Calculated properties

RPBE//rev-vdW-DF2 predicts that the reaction Al(dmap)(CH3)2* → Al(dmap)(CH3)* + CH3* on Al-terminated NiAl(100) (dmap: 1-dimethylamino-2-propoxide) (remark: no saddle, as the path falls straight to the products; the top lies below the separated reactants or products) has an energy of the proposed path's top above the adsorbed reactant of -0.04 eV and an energy of the proposed path's top relative to the gas-phase reactant of -0.60 eV.
r2SCAN ΔSCF on r2SCAN+rVV10 geometries gives an O atom (bonded to Ru, and to Hf of the surface) of intact adsorbed RuO4 on OH-terminated m-HfO2(001) (7.6 bridging OH nm⁻²) (0.95 nm⁻² coverage) (remark: not checked against measurements; less sure, as electrons probably drifted into a level that the hole pulls down) a core-level O 1s binding-energy shift (relative to O bonded to Ru in gaseous RuO4) of -2.24 eV and a final-state (screening) part of the O 1s shift (relative to O bonded to Ru in gaseous RuO4) of -2.05 eV.
r2SCAN+rVV10 gives the reaction Ta-O-H* + SiH3(NiPr2) → Ta-O-SiH3* + HNiPr2 (next cycle's ligand exchange; following O-H* + TaCl5 → O-TaCl4* + HCl and then O-TaCl4* + H2O → O-TaCl3(OH)* + HCl and then O-TaCl3(OH)* + H2O → O-TaCl2(OH)2* + HCl and then O-TaCl2(OH)2* + H2O → O-TaCl(OH)3* + HCl and then O-TaCl(OH)3* + H2O → O-Ta(OH)4* + HCl; the grafted Ta is bonded to one O and one OH of the surface) on α-cristobalite SiO2(101) with a single-silanol surface concentration of 4.9 × 10¹⁴ cm⁻² (computational cell spanning 1.63 nm^2) (remark: this method missed its lab check on barriers; a barrierless path may exist; a higher saddle may lie on the way; the saddle covers only a later part of the step) an activation barrier (from the start of the path) of 0.05 eV, a transition-state energy (relative to the separated reactants) of -1.02 eV and an overall barrier (largest rise from any state to a later one, desorption included) of 0.57 eV.
G0W0@ωB97X-D3(BJ)//ωB97X-D3(BJ) predicts that gaseous WOCl4(py) (name: tetrachlorooxo(pyridine)tungsten) (remark: not checked against measurements) has a binding energy of occupied level 7 (counted from the highest, with levels of like energy grouped) of 11.5 eV, a binding energy of occupied level 8 (counted from the highest, with levels of like energy grouped) of 11.7 eV, a binding energy of occupied level 9 (counted from the highest, with levels of like energy grouped) of 12.2 eV, a binding energy of occupied level 10 (counted from the highest, with levels of like energy grouped) of 12.8 eV, a binding energy of occupied level 11 (counted from the highest, with levels of like energy grouped) of 13.6 eV and a binding energy of occupied level 12 (counted from the highest, with levels of like energy grouped) of 13.9 eV.
DFT-PBEsol gives iron cluster (n = 5) on a bare GaN(10-10) substrate (lowest-energy structure found, unreacted with the surface) (remark: the same calculation in r2SCAN+rVV10 missed its lab check; the intact adatom is only metastable; rests on an intact structure that is metastable against reacting with the surface) an energy to detach one atom as an isolated adatom of 1.91 eV.
r2SCAN ΔSCF on r2SCAN+rVV10 geometries gives a Cl atom (bonded to 2 In of the surface) of reacted SiCl4 (split into Cl3Si (on O) and Cl (on In)) on bare bixbyite In2O3(111) (coverage 0.56 per nm²) (remark: not checked against measurements; other products may be lower) a core-level Cl 2p3/2 binding-energy shift (relative to Cl bonded to Si in gaseous SiCl4) of -3.36 eV, an initial-state part of the Cl 2p3/2 shift (relative to Cl bonded to Si in gaseous SiCl4) of -1.47 eV and a final-state (screening) part of the Cl 2p3/2 shift (relative to Cl bonded to Si in gaseous SiCl4) of -1.89 eV.
r2SCAN+rVV10 predicts that the band of the C-H stretch of CH3 bonded to N (the 3rd highest in wavenumber of 4 such; 3 modes per cell) at the reacting site after the step Ti(NMe2)4 → Ti(NMe2)3* + NMe2* on adsorbate-free Ru(0001) (slab model with a cell area of 1.0 nm²) (remark: such values missed their lab check in r2SCAN+rVV10; the product may have lower forms) has a harmonic wavenumber of the band's lowest mode of 2842 cm-1 and a harmonic wavenumber of the band's highest mode of 2875 cm-1.
RPBE gives diffusion of Ag along the fcc Ir Σ5 (210)[001] symmetric tilt GB (remark: the same calculation in r2SCAN missed its lab check) a migration barrier of the pair of substitutional Ag and a vacancy on Ir sites (along [001]) of 1.93 eV, a migration barrier of the pair of substitutional Ag and a vacancy on Ir sites (along [1-20]) of 2.26 eV, a migration barrier of the Ag interstitial or interstitialcy (along [001]) of 1.85 eV and a migration barrier of the Ag interstitial or interstitialcy (along [1-20]) of 2.52 eV.
r2SCAN molecular dynamics predicts that the recoil ejection of O from the surface of rearranged form of fluorinated wurtzite ZnO(10-10), with F (individual trajectory of oxygen recoiling perpendicularly outward from 1.73 Å below the slab's highest atom, initial kinetic energy 7.284 eV, 3 O–Zn bonds to the surface, 0 K, 1.34 nm² cell) has a force pulling the O back (at 91 fs) of 0.11 eV/Å.
r2SCAN+rVV10 predicts that a surface Mo atom (bonded to 10 Mo, and to O of the adsorbate; 0.2 Å above the adsorbate-free surface's top heavy atom) beside intact adsorbed Hf(MeCp)2Me(OMe) on adsorbate-free Mo(110) (0.65 nm⁻² coverage) (remark: partly dissociated, with a bond stretched by over 18%; at best metastable, as a reacted form is lower) has a shortest bond length Mo-Mo of 2.71 Å, a longest bond length Mo-Mo of 3.20 Å and a bond length Mo-O (to the adsorbate) of 2.16 Å.
r2SCAN+rVV10 gives Fe 2-atom cluster on the bare (001) face of tetragonal W2N (β-Mo2N-type) (lowest-energy isomer located, incl. any surface reaction) (remark: this method missed its lab check; it reacts with the surface, and a lower structure may well be missing; the slab's magnetism may be an artefact; its magnetic state differs between methods; the surface is metastable, as it has a lower form) a binding energy per atom against isolated adatoms (positive if bound) of -0.13 eV, an energy per atom relative to the bulk metal of 0.08 eV and a binding energy per atom against free atoms (positive if bound) of 4.80 eV.
DD-PBE0 gives an O vacancy in amorphous In-La oxide (In:La = 5:1) (12 sampled sites that can trap electrons, Fermi level at the conduction band minimum) (remark: a learned potential made the glass; not checked against measurements) a share of sites whose stable charge is 0 of 58 % and a share of sites whose stable charge is +2 of 42 %.
r2SCAN on r2SCAN+rVV10 geometries predicts that a freestanding (111)-oriented monoclinic Hf0.5Zr0.5O2 (P21/c) thin film with a thickness of 6 cation layers (plane-by-plane Hf–Zr alternation, no passivation, Sr_Hf ×1 and V_O ×1 per 49 Å², dopants in the second cation plane) (remark: not checked against measurements) has a solution energy (taking up rock-salt SrO and giving off monoclinic HfO2) of 0.128 eV per Sr and a change on doping in the vacuum-level step (face near the dopants minus far face) of -0.33 eV.
ωB97X-D3(BJ) predicts that the transition state of the gas-phase silylation Pt(CH3)2(cod) + SiHCl3 → Pt(SiCl3)(CH3)(cod) + CH4 (singlet path, step 1 of 2; cod: 1,5-cyclooctadiene) has a magnitude of the imaginary frequency of 121 cm-1, a Pt-H distance (additional bond between the two reactants) of 1.81 Å, a Pt-H Mayer bond order (additional bond between the two reactants) of 0.19 and a total Hirshfeld charge on the first reactant's atoms of 0.07 e.
optB88-vdW//rev-vdW-DF2 gives the reaction Si2Cl6* → SiCl2SiCl3* + Cl* on Ni/Si-terminated NiSi(111) precovered with 1.9 (Cp) per nm² (1.54 nm² cell) (remark: the same calculation in rev-vdW-DF2 missed its lab check on clean surfaces' barriers) an activation barrier from the adsorbed reactant of 0.52 eV and an energy of the transition state relative to the gas-phase reactant of -0.44 eV.
G0W0@ωB97X-D3(BJ)//ωB97X-D3(BJ) gives gaseous HfCl4(PH3) (name: tetrachloro(phosphine)hafnium) (remark: not checked against measurements) a binding energy of occupied level 13 (counted from the highest, with levels of like energy grouped) of 24.8 eV.